Simulation summary

| Crystal | Symmetry | Case | Theory | Remark | Result |
|---|---|---|---|---|---|
| Ni₂PAs | P6̄m2, no. 187 | (0001) in-plane biaxial strain of +3%, no out-of-plane cell relaxation | PBEsol | - | average nearest-neighbour interatomic distance 2.398 Å; shortest bond length from Ni to its first coordination sphere 2.382 Å; first-shell Ni bond distance (max.) 2.531 Å |
| potassium lanthanum hafnium oxide KLaHf₂O₆ | I4̄2m, no. 121 | - | r²SCAN | doubtful | average nearest-neighbour interatomic distance 2.180 Å; unit-cell edge length c 8.308 Å; average Hf-site bond length (6 nearest neighbors) 2.074 Å |
| tantalum titanium niobium oxide Ta₂TiNbO₈ | Imm2, no. 44 | fixed Ta₂TiVO₈ cell | PBE | - | average nearest-neighbour interatomic distance 1.964 Å; average Nb-site bond length (6 nearest neighbors) 2.082 Å |
| lutetium lanthanum telluride LuLaTe₆ | - | 2D form, ε_biax = +0.75% in plane | PBE | - | average nearest-neighbour interatomic distance 3.156 Å; thickness d from the bottommost to the topmost atom 9.275 Å; shortest bond length from Te to its first coordination sphere 3.106 Å; first-shell Te bond distance (max.) 3.414 Å |
| SnSi₅Ge₆ | C2, no. 5 | (010) in-plane biaxial strain of +2%, no out-of-plane cell relaxation | PBEsol | - | average nearest-neighbour interatomic distance 2.444 Å; shortest bond length from Si to its first coordination sphere 2.423 Å; first-shell Si bond distance (max.) 2.473 Å |
| barium strontium zirconium oxide BaSrZr₂O₆ | P4/mmm, no. 123 | under +6.75% shear between [100] and [001] | PBEsol | - | average nearest-neighbour interatomic distance 2.227 Å; shortest bond length from Sr to its first coordination sphere 2.754 Å; first-shell Sr bond distance (max.) 3.048 Å |
| NiCoAl | F-43m | -2.25% biaxial strain in the (001) plane, other dimensions held | PBE | - | average nearest-neighbour interatomic distance 2.342 Å; shortest bond length from Ni to its first coordination sphere 2.342 Å; first-shell Ni bond distance (max.) 2.342 Å |
| cobalt nickel germanide CoNiGe₄ | R3̄m, no. 166 | uniaxial [0001] strain of +1%, laterally clamped | PBEsol | - | average nearest-neighbour interatomic distance 2.427 Å; shortest bond length from Ni to its first coordination sphere 2.449 Å; first-shell Ni bond distance (max.) 2.485 Å |
| HfZr2SiO8 | Cm | on the lattice of HfZr2TiO8 | r²SCAN | - | average nearest-neighbour interatomic distance 1.951 Å; average Si-site bond length (6 nearest neighbors) 1.878 Å |
| Cu₂ClBr | P3m1, no. 156 | (0001) in-plane biaxial strain of +1.6%, no out-of-plane cell relaxation | PBE | - | average nearest-neighbour interatomic distance 2.417 Å; shortest bond length from Cu to its first coordination sphere 2.358 Å; first-shell Cu bond distance (max.) 2.516 Å |
| Sn₂SSe | P4/mmm, no. 123 | fixed Cd₂SSe cell | PBEsol | - | average nearest-neighbour interatomic distance 2.764 Å; average Sn-site bond length (6 nearest neighbors) 2.765 Å |
| hafnium titanium selenide Hf₂TiSe₆ | - | 2D form, uniaxially strained in-plane by +1%, normal to a shortest lattice vector | PBEsol | - | average nearest-neighbour interatomic distance 2.584 Å; thickness d from the bottommost to the topmost atom 3.116 Å; shortest bond length from Se to its first coordination sphere 2.564 Å; first-shell Se bond distance (max.) 2.648 Å; in-plane strain perpendicular to the loading direction -0.191 % |
| strontium gallium titanium oxide SrGa₂TiO₆ | R32, no. 155 | fixed SrAl₂TiO₆ cell | r²SCAN | - | average nearest-neighbour interatomic distance 1.904 Å; average Ga-site bond length (6 nearest neighbors) 1.929 Å |
| Mg₂GeSiN₄ | Pc, no. 7 | under +3% shear between [100] and [010] | r²SCAN | - | average nearest-neighbour interatomic distance 1.839 Å; shortest bond length from Ge to its first coordination sphere 1.840 Å; first-shell Ge bond distance (max.) 1.876 Å |
| intermetallic Co₂Ag | P3̄m1, no. 164 | fixed Co₂Pd cell | PBE | - | average nearest-neighbour interatomic distance 2.452 Å; average Ag-site bond length (12 nearest neighbors) 2.670 Å |
| aluminum bismuth iron oxide AlBiFe₂O₆ | R3, no. 146 | uniaxial [0001] strain of +3%, laterally clamped | PBEsol | - | average nearest-neighbour interatomic distance 1.972 Å; shortest bond length from O to its first coordination sphere 1.919 Å; first-shell O bond distance (max.) 2.139 Å |
| intermetallic CoFe | Cmm2, no. 35 | (010) in-plane biaxial strain of +4.5%, no out-of-plane cell relaxation | PBEsol | - | average nearest-neighbour interatomic distance 2.457 Å; shortest bond length from Co to its first coordination sphere 2.457 Å; first-shell Co bond distance (max.) 2.522 Å |
| yttrium scandium gallium nitride YSc₂Ga₂N₅ | I4mm, no. 107 | fixed YSc₂In₂N₅ cell | PBEsol | - | average nearest-neighbour interatomic distance 2.129 Å; average Ga-site bond length (6 nearest neighbors) 2.322 Å |
| LaY5Al2O12 | Cm | +3.38% shear strain between [001] and [010] | r²SCAN | - | average nearest-neighbour interatomic distance 1.993 Å; shortest bond length from Al to its first coordination sphere 1.760 Å; first-shell Al bond distance (max.) 1.782 Å |
| HfTiSeSTe₂ | - | 2D form | PBEsol | - | average nearest-neighbour interatomic distance 2.593 Å; thickness d from the bottommost to the topmost atom 3.784 Å; lattice constant a 7.198 Å; length of lattice vector b 12.62 Å; average Ti-site bond length (6 nearest neighbors) 2.592 Å |
| GaB₅N₄As₂ | Amm2, no. 38 | fixed GaB₅N₄P₂ cell | PBE+D3(BJ) | - | average nearest-neighbour interatomic distance 1.549 Å; average As-site bond length (3 nearest neighbors) 1.869 Å |
| CuC₂N₂Se₂ | - | 2D form | LDA | - | average nearest-neighbour interatomic distance 1.439 Å; thickness d from the bottommost to the topmost atom 3.501 Å; length of lattice vector b 5.543 Å; average first-shell bond length around the Se site 1.770 Å |
| Sn₃SSe₅ | P3m1, no. 156 | fixed Pt₃SSe₅ cell | PBE+D3(BJ) | - | average nearest-neighbour interatomic distance 2.621 Å; average Sn-site bond length (6 nearest neighbors) 2.627 Å |
| MoSTe | - | 2D form | PBE | - | average nearest-neighbour interatomic distance 2.532 Å; thickness d from the bottommost to the topmost atom 3.377 Å; lattice constant a 3.365 Å; average Mo-site bond length (3 nearest neighbors) 2.438 Å |